We ran LAK on r2SCAN geometries on an O atom (bonded to 2 In and 1 Zn; 3.25 Å from the defect) at interstitial H (charge -1; as a hydroxyl; nearest metals Ga at 2.4 Å, Zn at 2.7 Å, In at 2.7 Å, In at 2.9 Å and Ga at 2.9 Å) in low-density non-crystalline InGaZnO4 (mass density 4.75 g/cm³) (remark: such values missed their lab check; a learned potential made the glass; it may ionize in a larger cell; metals trap two of the electrons, and in HSE06 such forms are almost never as stable as charge +1) and found that its NQCC C_Q for ¹⁷O is 4.49 MHz.